At the PBEsol level, YTaW4 (space group F-43m) shows a lattice constant a of 7.584 Å. At the LDA level, Ta2O5 (space group Pbam) shows a lattice constant a of 5.630 Å, a lattice constant b of 11.74 Å, a lattice constant c of 3.525 Å, a density of 6.299 g/cm³, a mean distance to the nearest neighbour of 1.850 Å and a mean distance from Ta to its 5 nearest neighbours of 1.909 Å. Experimentally, Ta2O5 (tantite) has a density of 8.45 g/cm³ (calculated from X-ray cell). According to PBEsol, a P_O center in CsAgO (space group I4/mmm) (site fraction 1/12) has a lattice constant a of 10.28 Å, a lattice constant c of 6.200 Å, a mean distance from the doped site to its 2 nearest neighbours of 2.276 Å and a change in volume per atom of 3.771 %. At the PBEsol level, a N_O center in alpha-quartz SiO2 (space group P3221) (site fraction 1/18) shows a lattice constant a of 4.987 Å, a lattice constant c of 5.459 Å, a mean distance from the doped site to its 2 nearest neighbours of 1.707 Å and a change in volume per atom of 0.648 %. According to PBE, WMoSi4 (space group Cmmm) has a lattice constant a of 4.561 Å, a lattice constant b of 7.878 Å, a lattice constant c of 4.563 Å, a density of 7.943 g/cm³, a mean distance to the nearest neighbour of 2.611 Å and a shortest distance between two atoms of 2.601 Å. At the PBEsol level, Cu substituting for Co in CoSe (space group P-3m1) (1 in 18) shows a lattice constant a of 3.572 Å, a lattice constant c of 5.098 Å, a mean distance from the doped site to its 8 nearest neighbours of 2.501 Å and a change in volume per atom of 1.137 %. According to r²SCAN, ordered Ga0.5Al0.5As0.25Sb0.75 (space group R3m) has a lattice constant a of 4.265 Å, a lattice constant c of 41.86 Å, a density of 4.786 g/cm³, a mean distance to the nearest neighbour of 2.582 Å and a mean distance from Al to its 4 nearest neighbours of 2.617 Å. According to PBE, a Pd_Ru center (next to 4 Al, 4 Ru and 4 Ti) in Ti2Ru3Al3 (space group P-4m2) (site fraction 1/12) has a lattice constant a of 3.821 Å, a lattice constant c of 8.059 Å, a mean distance from the doped site to its 12 nearest neighbours of 2.817 Å and a change in volume per atom of 0.546 %. At the r²SCAN level, a N_O center (4-fold site) in CsSbP2O8 (space group P-3) (dopant: N, 12.5%) shows a lattice constant a of 4.862 Å, a lattice constant c of 9.459 Å, a mean distance from the doped site to its nearest neighbour of 1.583 Å and a change in volume per atom of 2.992 %. According to PBE, TaRu2Al (space group P4/mmm) has a lattice constant a of 3.117 Å and a lattice constant c of 6.095 Å. At the PBE level, an Ag_Ni center in CuAl2-type Zr2Ni (dopant: Ag, 12.5%) shows a lattice constant a of 6.569 Å, a lattice constant c of 5.239 Å, a mean distance from the doped site to its 10 nearest neighbours of 2.837 Å and a change in volume per atom of 2.108 %. At the r²SCAN level, a Pb_Ag center (site 5 of 5) in Ag5HgSn2 (space group Pm) (dopant: Pb, 5%) shows a lattice constant a of 5.806 Å, a lattice constant b of 4.730 Å, a lattice constant c of 5.971 Å, a mean distance from the doped site to its 12 nearest neighbours of 3.251 Å and a change in volume per atom of 3.989 %.